DFT results

| crystal | symmetry | method | calculated band gap [eV] | observed |
|---|---|---|---|---|
| 8H-ZnS | P6_3mc | HSE06 | 3.45 | band gap = 3.83 eV (8H) |